Relaxed structures from a DFT study of interstitial Fe in MgZnSe2 (P-4m2)

They can include metastable forms and reference structures, such as a clean host or a free molecule. Learned potentials proposed many of the starting structures, and made any amorphous part.

A periodic cell (FeMg12Se24Zn12, charge +2, net moment 4 μB), relaxed in HSE06:
49
Lattice="-4.0806 -8.1612 -5.8158 4.0806 -8.1612 5.8158 -8.1612 4.0806 5.8158" pbc="T T T"
Zn -2.058 -10.206 -2.901
Zn -6.244 -6.133 -2.822
Zn -2.033 -6.12 -2.777
Se -2.074 -12.242 -1.538
Se -6.106 -8.179 -1.55
Se -2.048 -8.178 -1.517
Se -6.062 -4.082 -1.549
Se -2.026 -4.068 -1.513
Mg -0.107 -12.142 0.001
Mg -4.092 -8.162 -0.003
Mg -0.034 -8.143 0.032
Mg -8.041 -4.184 -0.001
Mg -4.054 -4.114 0.014
Mg -0.002 -4.1 0.022
Mg -0.091 -0.106 -0.009
Se 0.044 -14.289 1.482
Se -4.067 -10.199 1.516
Se -0.006 -10.176 1.543
Se -8.165 -6.17 1.543
Se -4.066 -6.147 1.541
Se -0.003 -6.118 1.534
Se -0.003 -2.069 1.534
Se -8.184 -2.045 1.489
Se -4.082 -2.045 1.489
Zn -6.121 -10.209 2.78
Zn -6.109 -5.968 2.806
Zn -2.045 -10.182 2.911
Zn 2.016 -10.198 2.926
Zn -2.018 -6.11 2.927
Zn 2.029 -6.115 2.905
Zn -2.053 -2.063 2.89
Zn -5.971 -2.041 2.992
Se -6.101 -12.212 4.338
Se -6.116 -8.207 4.346
Se -2.022 -8.156 4.286
Se 2.019 -8.153 4.277
Se -6.152 -4.074 4.317
Se -2.067 -4.074 4.285
Se -6.121 0.001 4.307
Fe -6.116 -10.196 5.819
Mg 0.001 -8.157 5.804
Mg -3.979 -8.052 5.832
Mg -4.077 -4.061 5.809
Mg -0.032 -4.05 5.783
Mg -4.048 -0.02 5.8
Se 0.005 -6.095 7.311
Se -4.098 -2.036 7.335
Se -4.093 -6.068 7.372
Zn -2.028 -6.255 8.622

A periodic cell (FeMg12Se24Zn12, charge +1, net moment 3 μB), relaxed in HSE06:
49
Lattice="-4.0806 -8.1612 -5.8158 4.0806 -8.1612 5.8158 -8.1612 4.0806 5.8158" pbc="T T T"
Zn -6.126 -6.126 -2.91
Se -6.124 -4.083 -1.55
Se -2.058 -4.037 -1.567
Se -6.137 -8.16 -1.518
Se -2.022 -8.083 -1.493
Se -1.938 -12.08 -1.413
Mg -4.089 -8.171 -0.018
Mg -8.174 -8.148 0.004
Mg -8.148 -4.06 -0.022
Mg -4.085 -4.064 -0.043
Mg -4.056 -12.222 0.079
Se -0.131 -6.212 1.393
Se 0.009 -14.366 1.54
Se -4.098 -10.173 1.535
Se 0.015 -10.219 1.516
Se -8.151 -6.098 1.499
Se -4.155 -6.111 1.461
Se -8.155 -2.034 1.507
Se -4.092 -2.027 1.474
Se 0.019 -2.119 1.566
Zn -2.171 -6.229 2.833
Zn -6.12 -10.206 2.932
Zn -2.041 -10.214 2.885
Zn -6.135 -6.125 2.903
Zn -10.105 -5.976 2.932
Fe 0.325 -4.408 2.914
Zn -10.178 -2.003 2.896
Zn -6.116 -2.027 2.877
Zn -2.111 -1.98 2.886
Se -1.967 -4.104 4.217
Se -6.113 -12.256 4.29
Se -6.11 -8.16 4.291
Se -2.044 -8.181 4.276
Se 2.063 -8.16 4.298
Se -6.037 -4.074 4.258
Se -6.104 -0.003 4.275
Mg -8.08 -4.202 5.72
Mg -8.175 -0.026 5.707
Mg -4.07 -8.164 5.806
Mg -0.001 -8.141 5.781
Mg -4.025 -4.094 5.805
Mg -8.131 4.03 5.807
Mg -8.038 -8.231 5.913
Se -4.053 -6.118 7.312
Se 0.008 -6.132 7.326
Se -4.055 -2.043 7.314
Zn -6.095 -6.089 8.683
Zn -2.028 -6.123 8.712
Zn -6.034 -2.092 8.721

A periodic cell (FeMg12Se24Zn12, net moment 2 μB), relaxed in HSE06 with forces of up to 0.11 eV/Å left:
49
Lattice="-4.0806 -8.1612 -5.8158 4.0806 -8.1612 5.8158 -8.1612 4.0806 5.8158" pbc="T T T"
Zn -6.077 -6.033 -2.863
Zn -2.081 -5.996 -2.856
Fe -4.053 -7.491 -2.804
Se -2.082 -12.288 -1.56
Se -6.089 -8.323 -1.49
Se -2.058 -8.314 -1.478
Se -6.158 -4.026 -1.468
Se -1.999 -3.986 -1.481
Mg -8.143 -8.184 0.012
Mg 0.002 -8.136 0.014
Mg -8.203 -4.056 0.034
Mg -4.073 -4.147 -0.04
Mg -4.076 -8.212 0.078
Se -0.015 -14.207 1.172
Se -0.014 -10.18 1.519
Se -8.139 -6.133 1.501
Se -4.056 -6.14 1.529
Se -0.012 -6.096 1.504
Se -4.096 -2.111 1.512
Se -0.014 -1.978 1.541
Se -4.081 -10.258 1.551
Se -8.197 -2.039 1.577
Zn -6.129 -10.235 2.914
Zn -2.048 -10.197 2.923
Zn -10.175 -6.199 2.883
Zn -2.029 -6.174 2.925
Zn -6.093 -6.12 2.891
Zn -2.088 -2.168 2.919
Zn -6.127 -2.062 2.907
Se -6.104 -12.293 4.265
Se -6.091 -8.162 4.254
Se -2.032 -8.182 4.329
Se 1.984 -8.182 4.252
Se -2.026 -4.163 4.328
Se -6.132 -4.098 4.302
Se -6.095 -0.025 4.305
Mg -8.168 -7.997 5.673
Mg -4.09 -8.197 5.827
Mg -4.084 -4.109 5.815
Mg 0.016 -4.133 5.849
Mg -8.125 0.043 5.831
Mg 0.011 -8.202 5.85
Se -4.067 -6.146 7.326
Se -4.08 -2.067 7.332
Se 0.047 -6.168 7.373
Zn -2.017 -6.165 8.703
Zn -6.117 -6.113 8.683
Zn -6.127 -2.075 8.698
Mg -4.103 -4.107 11.5

A periodic cell (FeMg12Se24Zn12, charge +4, net moment 2 μB), relaxed in HSE06:
49
Lattice="-4.0806 -8.1612 -5.8158 4.0806 -8.1612 5.8158 -8.1612 4.0806 5.8158" pbc="T T T"
Zn -2.044 -10.206 -2.911
Zn -6.239 -6.14 -2.848
Zn -2.03 -6.128 -2.782
Se -2.071 -12.247 -1.537
Se -6.105 -8.185 -1.546
Se -2.042 -8.185 -1.515
Se -6.062 -4.089 -1.549
Se -2.027 -4.07 -1.514
Mg -0.11 -12.135 0.004
Mg -8.132 -8.172 -0.022
Mg -4.086 -8.171 -0.018
Mg -0.025 -8.148 0.005
Mg -8.038 -4.18 0
Mg -4.052 -4.111 0
Mg -0.09 -0.135 -0.008
Se 0.043 -14.301 1.492
Se -4.067 -10.2 1.535
Se -8.183 -2.024 1.49
Se -4.086 -2.05 1.511
Se -0.004 -10.159 1.562
Se -8.162 -6.169 1.557
Se -4.074 -6.151 1.558
Se 0.001 -6.121 1.557
Se 0.002 -2.107 1.562
Zn -6.13 -10.192 2.772
Zn -6.117 -5.962 2.823
Zn -2.047 -10.191 2.897
Zn 2.022 -10.208 2.909
Zn -2.031 -6.106 2.895
Zn 2.035 -6.123 2.901
Zn -2.058 -2.067 2.873
Zn -5.986 -2.03 2.998
Se -6.103 -12.203 4.346
Se -6.128 -8.196 4.349
Se -2.018 -8.15 4.285
Se 2.023 -8.164 4.278
Se -6.149 -4.061 4.319
Se -2.069 -4.082 4.296
Se -6.115 0.011 4.309
Fe -6.11 -10.201 5.823
Mg 0.007 -8.158 5.801
Mg -3.988 -8.018 5.815
Mg -4.09 -4.054 5.807
Mg -0.024 -4.059 5.781
Mg -8.158 -0.029 5.801
Se 0.003 -6.097 7.326
Se -4.106 -2.028 7.346
Se -4.091 -6.05 7.386
Zn -2.032 -6.25 8.623

A periodic cell (FeMg12Se24Zn12, charge +4, net moment 4 μB), relaxed in HSE06:
49
Lattice="-4.0806 -8.1612 -5.8158 4.0806 -8.1612 5.8158 -8.1612 4.0806 5.8158" pbc="T T T"
Zn -2.046 -10.211 -2.906
Zn -6.292 -6.149 -2.817
Zn -2.032 -6.133 -2.751
Se -6.103 -8.194 -1.568
Se -6.041 -4.091 -1.574
Se -2.088 -12.236 -1.529
Se -2.053 -8.187 -1.519
Se -2.026 -4.073 -1.522
Mg -0.149 -12.082 0.016
Mg -8.119 -8.189 -0.014
Mg -4.094 -8.175 -0.017
Mg -0.035 -8.126 0
Mg -7.982 -4.229 0.008
Mg -4.044 -4.126 0.002
Mg -0.117 -0.181 -0.004
Se 0.093 -14.298 1.434
Se -8.225 -2.034 1.435
Se -4.067 -10.193 1.522
Se -4.072 -6.159 1.534
Se -4.09 -2.052 1.47
Se -0.01 -10.127 1.574
Se -8.159 -6.19 1.555
Se 0 -6.117 1.583
Se -0.006 -2.13 1.568
Zn -6.128 -10.196 2.742
Zn -6.107 -5.919 2.78
Zn -2.058 -10.176 2.904
Zn 2.02 -10.199 2.925
Zn -2.043 -6.094 2.898
Zn 2.05 -6.112 2.922
Zn -2.077 -2.075 2.863
Zn -5.908 -2.038 3.037
Se 2.018 -8.159 4.283
Se -2.021 -8.138 4.281
Se -6.154 -4.069 4.317
Se -2.088 -4.075 4.289
Se -6.11 0.002 4.311
Se -6.09 -12.157 4.397
Se -6.125 -8.248 4.407
Fe -6.105 -10.204 5.822
Mg 0.004 -8.146 5.802
Mg -3.952 -7.979 5.845
Mg -4.095 -4.05 5.822
Mg -0.046 -4.039 5.779
Mg -8.161 -0.042 5.797
Se 0.003 -6.083 7.302
Se -4.106 -2.032 7.344
Se -4.089 -6.034 7.403
Zn -2.019 -6.308 8.59

A periodic cell (FeMg12Se24Zn12, charge -2, net moment 2 μB), relaxed in HSE06:
49
Lattice="-4.0806 -8.1612 -5.8158 4.0806 -8.1612 5.8158 -8.1612 4.0806 5.8158" pbc="T T T"
Fe -3.078 -8.162 -3.418
Zn -6.319 -5.976 -2.863
Se -1.976 -12.154 -1.611
Se -6.109 -8.171 -1.597
Se -2.064 -4.178 -1.635
Se -6.373 -4.066 -1.381
Se -2.094 -8.089 -1.155
Mg -4.005 -12.221 -0.064
Mg -4.171 -4.13 -0.15
Mg -0.068 -4.051 -0.076
Mg -0.012 -12.316 0
Mg -8.087 -8.18 -0.041
Mg 0.038 -8.176 0.074
Mg -4.2 -8.126 0.118
Mg -9.105 -4.078 0.774
Se -7.753 -6.212 1.432
Se -4.069 -2.097 1.441
Se -0.202 -2.041 1.424
Se -7.791 -1.928 1.411
Se -0.337 -14.322 1.476
Se -0.009 -10.265 1.507
Se -4.075 -10.233 1.52
Se 0.105 -6.062 1.482
Se -3.99 -6.041 1.555
Zn -9.884 -6.013 2.734
Zn -9.937 -2.112 2.653
Zn -1.921 -6.095 2.848
Zn -2.035 -10.34 2.949
Zn 2.005 -10.259 2.906
Zn -6.084 -10.238 2.903
Zn -2.105 -2.082 2.862
Zn -5.945 -6.139 3.003
Zn -5.975 -1.995 2.952
Se -6.108 -12.285 4.191
Se -1.959 -8.163 4.177
Se 2.026 -8.167 4.215
Se -6.073 -8.219 4.348
Se -6.092 -4.058 4.34
Se -2.016 -4.091 4.303
Se -6.095 0.045 4.334
Mg -3.95 -8.129 5.734
Mg 0.021 -8.191 5.782
Mg -4.044 -4.081 5.829
Se -0.108 -6.128 7.248
Se -4.141 -6.134 7.291
Se -4.042 -2.037 7.316
Zn -2.1 -6.137 8.655
Zn -6.063 -1.994 8.73
Mg -4.061 -4.076 11.526

A periodic cell (FeMg12Se24Zn12, charge -4), relaxed in HSE06:
49
Lattice="-4.0806 -8.1612 -5.8158 4.0806 -8.1612 5.8158 -8.1612 4.0806 5.8158" pbc="T T T"
Zn -6.587 -6.062 -2.58
Se -1.973 -8.062 -1.586
Se -1.915 -12.278 -1.497
Se -2.055 -4.107 -1.542
Se -6.178 -8.207 -1.326
Se -6.308 -3.976 -1.29
Mg -3.953 -8.131 -0.072
Mg -4.059 -4.022 -0.056
Mg -3.937 -12.356 0.02
Mg -0.085 -4.007 0.014
Mg -8.162 -8.068 0.235
Mg -8.475 -3.623 0.166
Se -4.001 -10.227 1.397
Se -0.034 -10.271 1.52
Se -3.982 -6.076 1.471
Se 0.047 -6.14 1.496
Se -8.168 -5.897 1.498
Se 0.128 -1.947 1.545
Se -3.857 -2.051 1.6
Zn -10.255 -1.986 1.588
Se -0.666 -14.237 1.808
Se -7.611 -1.925 1.85
Zn -6.061 -10.269 2.732
Zn -6.085 -6.004 2.761
Zn -2.051 -10.246 2.947
Zn -1.969 -6.188 2.932
Zn 1.956 -10.215 2.999
Zn 2.081 -6.166 2.967
Zn -10.116 -6.078 3.027
Zn -1.837 -1.996 2.963
Zn -5.729 -1.993 3.212
Se -6.208 -8.023 4.046
Se -6.182 -12.444 4.184
Se -2.108 -8.193 4.348
Se -1.933 -4.118 4.325
Se 2.091 -8.162 4.381
Se -5.993 -4.144 4.396
Se -6.064 0.089 4.494
Fe -6.201 -10.199 5.066
Mg -4.375 -8.554 5.83
Mg -0.006 -8.215 5.829
Mg -8.169 -4.156 5.781
Mg -7.935 -8.464 5.946
Mg -3.969 -4.235 5.876
Mg -7.959 -11.892 5.98
Se -4.286 -6.316 7.251
Se -4.117 -2.121 7.268
Se -0.236 -6.206 7.361
Zn -2.325 -6.247 8.632

A periodic cell (FeMg12Se24Zn12, charge -4), relaxed in HSE06 with forces of up to 0.11 eV/Å left:
49
Lattice="-4.0806 -8.1612 -5.8158 4.0806 -8.1612 5.8158 -8.1612 4.0806 5.8158" pbc="T T T"
Zn -6.563 -6.082 -2.536
Se -1.972 -8.041 -1.595
Se -2.042 -4.128 -1.563
Se -1.961 -12.249 -1.528
Se -6.18 -8.233 -1.297
Se -6.285 -3.973 -1.292
Mg -3.951 -8.112 -0.075
Mg -4.038 -4.019 -0.065
Mg -3.953 -12.367 0.027
Mg -0.079 -4.011 0.012
Mg -8.446 -3.634 0.13
Mg -8.149 -8.09 0.271
Se -3.958 -10.22 1.381
Se -0.044 -10.274 1.507
Se -3.984 -6.059 1.461
Se 0.05 -6.132 1.51
Se -8.17 -5.882 1.474
Se 0.097 -1.942 1.533
Se -3.856 -2.059 1.599
Zn -10.266 -1.979 1.696
Se -7.614 -1.925 1.84
Se -0.638 -14.25 1.859
Zn -5.977 -10.254 2.734
Zn -6.095 -5.898 2.756
Zn -1.976 -6.167 2.922
Zn 1.97 -10.251 2.953
Zn -2.041 -10.241 2.963
Zn 2.093 -6.17 2.985
Zn -10.129 -6.045 2.992
Zn -1.848 -2.004 2.972
Zn -5.735 -1.999 3.214
Se -6.218 -7.911 4.024
Se -6.203 -12.531 4.141
Se -2.098 -8.172 4.326
Se 2.049 -8.201 4.345
Se -1.938 -4.118 4.333
Se -5.993 -4.104 4.43
Se -6.043 0.044 4.525
Fe -6.26 -10.196 5.112
Mg -4.333 -8.537 5.783
Mg -0.016 -8.225 5.833
Mg -8.176 -4.143 5.791
Mg -8.064 -11.908 5.934
Mg -8.037 -8.456 5.913
Mg -3.961 -4.225 5.897
Se -4.255 -6.334 7.228
Se -4.074 -2.13 7.328
Se -0.203 -6.221 7.371
Zn -2.304 -6.355 8.633

A periodic cell (FeMg12Se24Zn12, charge -3, net moment 1 μB), relaxed in HSE06 with forces of up to 0.13 eV/Å left:
49
Lattice="-4.0806 -8.1612 -5.8158 4.0806 -8.1612 5.8158 -8.1612 4.0806 5.8158" pbc="T T T"
Mg -3.985 -8.097 -5.62
Zn -6.503 -6.102 -2.728
Se -1.983 -8.031 -1.643
Se -2.056 -4.18 -1.639
Se -1.917 -12.245 -1.468
Se -6.156 -8.192 -1.395
Se -6.301 -4.042 -1.39
Mg -3.961 -8.108 -0.092
Mg -4.069 -4.067 -0.111
Mg -3.97 -12.332 0.015
Mg -0.082 -4.094 -0.035
Mg -8.476 -3.703 0.09
Mg -8.125 -8.115 0.203
Se -3.994 -10.198 1.399
Se -4.021 -6.075 1.471
Se 0.049 -6.128 1.542
Se -8.176 -5.926 1.456
Se -3.823 -2.084 1.527
Se -0.58 -14.265 1.608
Se -0.049 -10.133 1.577
Se 0.108 -2.092 1.573
Se -7.55 -1.968 1.712
Zn -10.159 -1.908 1.922
Zn -6.131 -5.903 2.767
Zn -5.912 -10.235 2.91
Zn -2.006 -6.162 2.926
Zn -2.088 -10.221 2.973
Zn 1.995 -10.217 2.98
Zn -10.094 -6.085 3.007
Zn -1.87 -2.04 2.978
Zn -5.7 -2.023 3.133
Se -6.253 -7.927 4.089
Se -6.283 -12.5 4.181
Se -2.137 -8.165 4.339
Se -1.969 -4.117 4.345
Se 2.065 -8.183 4.374
Se -5.995 -4.089 4.418
Se -6.047 -0.001 4.476
Fe -6.336 -10.168 5.328
Mg -4.355 -8.482 5.805
Mg -0.04 -8.213 5.818
Mg -8.183 -4.074 5.763
Mg -3.98 -4.166 5.931
Mg -7.978 -8.191 6.023
Se -4.262 -6.3 7.242
Se -0.249 -6.195 7.348
Se -4.006 -2.087 7.393
Zn -2.313 -6.356 8.649
Zn -6.044 -2.063 8.801

A periodic cell (FeMg12Se24Zn12, charge -1, net moment 3 μB), relaxed in HSE06 with forces of up to 0.18 eV/Å left:
49
Lattice="-4.0806 -8.1612 -5.8158 4.0806 -8.1612 5.8158 -8.1612 4.0806 5.8158" pbc="T T T"
Fe -3.18 -8.159 -3.37
Zn -6.275 -5.966 -2.852
Se -1.997 -12.151 -1.625
Se -6.071 -8.165 -1.609
Se -2.077 -4.176 -1.618
Se -6.374 -4.066 -1.373
Se -2.063 -8.142 -1.18
Mg -4.019 -12.218 -0.057
Mg -8.074 -8.184 -0.056
Mg -4.186 -4.114 -0.13
Mg -4.182 -8.142 0.127
Mg -9.094 -4.081 0.721
Se -7.824 -6.207 1.447
Se -4.067 -2.079 1.444
Se -0.149 -2.062 1.441
Se -0.248 -14.279 1.475
Se -0.01 -10.264 1.522
Se -4.073 -10.237 1.525
Se 0.082 -6.064 1.486
Se -4.003 -6.048 1.536
Se -7.869 -1.948 1.455
Zn -9.902 -6.038 2.743
Zn -9.962 -2.091 2.721
Zn 2.024 -10.258 2.889
Zn -6.09 -10.224 2.894
Zn -1.948 -6.107 2.859
Zn -2.104 -2.097 2.869
Zn -5.985 -2.006 2.945
Zn -2.043 -10.334 2.962
Zn -5.959 -6.13 2.983
Se -6.119 -12.274 4.193
Se -1.979 -8.167 4.195
Se 2.009 -8.165 4.21
Se -6.068 -8.205 4.325
Se -6.081 -4.064 4.327
Se -2.017 -4.096 4.298
Se -6.076 0.04 4.316
Mg -3.972 -8.142 5.748
Mg -8.202 -0.005 5.713
Mg -8.161 -8.178 5.769
Mg 0.007 -8.175 5.779
Mg -4.039 -4.088 5.83
Mg -8.076 -4.098 5.907
Se -4.112 -6.139 7.301
Se -0.056 -6.12 7.258
Se -4.04 -2.034 7.306
Zn -2.063 -6.136 8.655
Zn -6.066 -1.996 8.706
Mg -4.083 -4.073 11.489

A periodic cell (FeMg12Se24Zn12, charge +4, net moment 4 μB), relaxed in HSE06:
49
Lattice="-4.0806 -8.1612 -5.8158 4.0806 -8.1612 5.8158 -8.1612 4.0806 5.8158" pbc="T T T"
Zn -6.313 -6.141 -2.783
Zn -2.015 -6.131 -2.763
Se -6.088 -8.192 -1.561
Se -6.025 -4.083 -1.563
Se -2.085 -12.231 -1.515
Se -2.042 -8.18 -1.509
Se -2.012 -4.075 -1.513
Mg -0.14 -12.078 0.021
Mg -8.093 -8.188 0.005
Mg -4.085 -8.166 -0.007
Mg -0.022 -8.119 0.008
Mg -7.957 -4.229 0.026
Mg -4.03 -4.13 0.012
Mg -0.103 -0.178 -0.006
Se 0.105 -14.295 1.436
Se -8.206 -2.03 1.447
Se -4.057 -10.181 1.532
Se -4.049 -6.155 1.545
Se -4.062 -2.053 1.472
Se 0.002 -10.122 1.582
Se -8.134 -6.187 1.569
Se 0.007 -6.112 1.597
Se 0.019 -2.124 1.57
Zn -6.108 -10.19 2.774
Zn -6.082 -5.904 2.787
Zn -2.047 -10.168 2.915
Zn 2.027 -10.194 2.935
Zn -10.184 -6.126 2.914
Zn -2.029 -6.09 2.932
Zn -2.05 -2.072 2.873
Zn -5.838 -2.044 3.074
Se -2.007 -8.138 4.295
Se 2.022 -8.149 4.294
Se -6.132 -4.07 4.34
Se -2.074 -4.062 4.298
Se -6.084 -0.002 4.331
Se -6.066 -12.158 4.407
Se -6.108 -8.236 4.421
Fe -6.086 -10.2 5.833
Mg 0.01 -8.142 5.819
Mg -4.072 -4.045 5.842
Mg -0.044 -4.024 5.797
Mg -8.142 -0.041 5.804
Mg -3.932 -7.972 5.862
Se 0.008 -6.075 7.309
Se -4.077 -6.031 7.419
Se -4.082 -2.029 7.362
Zn -2.008 -6.328 8.596
Zn -6.098 -2.021 8.736

A periodic cell (FeMg12Se24Zn12, charge +3, net moment 5 μB), relaxed in DD-RSH-CAM:
49
Lattice="-4.0806 -8.1612 -5.8158 4.0806 -8.1612 5.8158 -8.1612 4.0806 5.8158" pbc="T T T"
Zn -2.07 -10.205 -2.898
Zn -6.324 -6.147 -2.774
Zn -2.031 -6.132 -2.72
Se -2.099 -12.241 -1.533
Se -6.102 -8.196 -1.539
Se -2.05 -8.194 -1.492
Se -6.033 -4.084 -1.549
Se -2.017 -4.063 -1.498
Mg -0.178 -12.089 0.005
Mg -8.113 -8.186 -0.009
Mg -4.093 -8.165 -0.006
Mg -0.048 -8.135 0.041
Mg -7.974 -4.242 0.002
Mg -4.032 -4.127 0.015
Mg -0.008 -4.111 0.027
Mg -0.149 -0.171 -0.012
Se 0.083 -14.295 1.422
Se -8.217 -2.039 1.427
Se -4.057 -10.196 1.495
Se -0.009 -10.161 1.535
Se -8.162 -6.187 1.546
Se -4.055 -6.155 1.519
Se -0.007 -6.117 1.515
Se -0.003 -2.091 1.523
Se -4.083 -2.047 1.456
Zn -6.122 -10.197 2.723
Zn -6.091 -5.883 2.753
Zn -2.046 -10.168 2.909
Zn 2.001 -10.2 2.932
Zn -2.01 -6.093 2.923
Zn 2.01 -6.109 2.899
Zn -2.057 -2.078 2.876
Zn -5.864 -2.046 3.071
Se -2.012 -8.144 4.293
Se 2.008 -8.15 4.274
Se -2.084 -4.07 4.302
Se -6.117 0.004 4.342
Se -6.094 -12.164 4.402
Se -6.13 -8.24 4.41
Se -6.162 -4.078 4.355
Fe -6.11 -10.204 5.823
Mg 0.009 -8.158 5.793
Mg -3.936 -7.98 5.826
Mg -4.078 -4.052 5.815
Mg -0.05 -4.032 5.77
Se 0.008 -6.086 7.273
Se -4.115 -2.032 7.321
Se -4.095 -6.044 7.38
Zn -2.015 -6.349 8.56

A periodic cell (FeMg12Se24Zn12, charge +2, net moment 4 μB), relaxed in DD-RSH-CAM:
49
Lattice="-4.0806 -8.1612 -5.8158 4.0806 -8.1612 5.8158 -8.1612 4.0806 5.8158" pbc="T T T"
Zn -2.06 -10.204 -2.901
Zn -6.256 -6.136 -2.818
Zn -2.034 -6.127 -2.757
Se -2.079 -12.242 -1.528
Se -6.109 -8.184 -1.528
Se -2.045 -8.187 -1.489
Se -6.059 -4.082 -1.53
Se -2.024 -4.063 -1.492
Mg -0.123 -12.13 0.001
Mg -4.09 -8.162 -0.003
Mg -0.029 -8.143 0.03
Mg -8.032 -4.195 0.003
Mg -4.048 -4.109 0.017
Mg -0.001 -4.101 0.022
Mg -0.103 -0.12 -0.006
Se 0.015 -14.288 1.482
Se -4.057 -10.202 1.492
Se -0.004 -10.171 1.528
Se -8.166 -6.172 1.53
Se -4.063 -6.143 1.515
Se -0.005 -6.118 1.512
Se -0.002 -2.076 1.52
Se -8.156 -2.042 1.489
Se -4.08 -2.043 1.478
Zn -6.12 -10.203 2.759
Zn -6.104 -5.964 2.802
Zn -2.041 -10.181 2.91
Zn 2.015 -10.197 2.927
Zn -2.019 -6.105 2.919
Zn 2.021 -6.115 2.901
Zn -2.05 -2.066 2.89
Zn -5.961 -2.043 3.008
Se -6.102 -12.235 4.336
Se -6.123 -8.171 4.341
Se -2.015 -8.151 4.298
Se 2.017 -8.152 4.289
Se -6.15 -4.08 4.337
Se -2.067 -4.075 4.305
Se -6.121 0.004 4.327
Fe -6.115 -10.197 5.818
Mg 0.006 -8.16 5.805
Mg -3.972 -8.039 5.826
Mg -4.08 -4.065 5.808
Mg -0.03 -4.054 5.782
Mg -4.052 -0.019 5.803
Se 0.004 -6.099 7.291
Se -4.108 -2.038 7.313
Se -4.094 -6.067 7.358
Zn -2.027 -6.259 8.621

A periodic cell (FeMg12Se24Zn12, net moment 2 μB), relaxed in DD-RSH-CAM with forces of up to 0.13 eV/Å left:
49
Lattice="-4.0806 -8.1612 -5.8158 4.0806 -8.1612 5.8158 -8.1612 4.0806 5.8158" pbc="T T T"
Zn -5.991 -5.997 -2.806
Zn -2.176 -5.973 -2.788
Fe -4.067 -7.687 -2.734
Se -2.085 -12.295 -1.552
Se -6.151 -8.364 -1.486
Se -1.987 -8.343 -1.466
Se -6.192 -3.972 -1.456
Se -1.988 -3.939 -1.455
Mg -4.091 -4.187 -0.087
Mg -4.054 -12.296 0.049
Mg -4.077 -8.161 0.049
Mg -8.223 -4.029 0.054
Se -0.002 -14.233 1.153
Se -4.08 -10.225 1.51
Se -0.011 -10.199 1.495
Se -8.12 -6.134 1.465
Se -4.046 -6.128 1.53
Se -0.018 -6.073 1.478
Se -4.136 -2.139 1.473
Se -0.017 -1.916 1.549
Se -8.266 -2.032 1.604
Zn -6.118 -10.222 2.9
Zn -2.054 -10.16 2.909
Zn -10.128 -6.226 2.877
Zn -2.021 -6.174 2.937
Zn 2.021 -6.155 2.88
Zn -6.09 -6.116 2.894
Zn -2.15 -2.206 2.908
Zn -6.159 -2.058 2.9
Se 1.96 -8.184 4.247
Se -6.086 -12.289 4.252
Se -6.084 -8.158 4.263
Se -2.01 -4.17 4.349
Se -6.117 -4.092 4.312
Se -6.106 -0.015 4.312
Se -2.033 -8.173 4.359
Mg -8.166 -8.033 5.671
Mg -4.096 -8.21 5.839
Mg -8.118 -4.056 5.848
Mg -4.072 -4.106 5.808
Mg -4.092 -0.04 5.833
Mg -8.115 0.085 5.843
Mg 0.014 -8.202 5.868
Se -4.043 -6.144 7.304
Se -4.088 -2.076 7.326
Se 0.112 -6.168 7.379
Zn -1.977 -6.165 8.682
Zn -6.106 -6.103 8.655
Mg -4.106 -4.094 11.429

A periodic cell (FeMg12Se24Zn12, charge -2, net moment 2 μB), relaxed in DD-RSH-CAM:
49
Lattice="-4.0806 -8.1612 -5.8158 4.0806 -8.1612 5.8158 -8.1612 4.0806 5.8158" pbc="T T T"
Fe -3.086 -8.152 -3.379
Zn -6.337 -5.986 -2.86
Se -1.983 -12.178 -1.595
Se -6.079 -8.189 -1.6
Se -2.08 -4.142 -1.609
Se -6.346 -4.066 -1.387
Se -2.11 -8.081 -1.083
Mg -4.007 -12.225 -0.057
Mg -8.072 -8.19 -0.06
Mg -4.171 -4.124 -0.128
Mg -0.072 -4.072 -0.084
Mg -0.016 -12.298 -0.01
Mg 0.031 -8.175 0.1
Mg -4.214 -8.112 0.162
Mg -9.084 -4.08 0.733
Se -0.385 -14.293 1.431
Se -7.723 -6.216 1.381
Se -4.074 -2.088 1.444
Se -0.23 -2.071 1.384
Se -7.788 -1.928 1.375
Se -0.011 -10.271 1.506
Se -4.082 -10.235 1.507
Se 0.117 -6.062 1.476
Se -3.986 -6.027 1.57
Zn -9.841 -6.076 2.734
Zn -9.918 -2.035 2.671
Zn -1.908 -6.084 2.849
Zn -2.043 -10.324 2.946
Zn -6.088 -10.239 2.9
Zn 2.009 -10.244 2.902
Zn -2.104 -2.108 2.862
Zn -5.954 -6.131 3.012
Zn -5.991 -2.001 2.954
Se -6.113 -12.295 4.174
Se 2.037 -8.17 4.225
Se -1.948 -8.146 4.187
Se -2.023 -4.094 4.333
Se -6.096 0.04 4.343
Se -6.077 -8.217 4.355
Se -6.111 -4.056 4.364
Mg -3.948 -8.128 5.72
Mg 0.034 -8.196 5.778
Mg -4.053 -4.082 5.837
Se -0.117 -6.14 7.226
Se -4.145 -6.144 7.271
Se -4.04 -2.03 7.299
Zn -2.104 -6.15 8.644
Zn -6.056 -2.007 8.734
Mg -4.043 -4.076 11.516
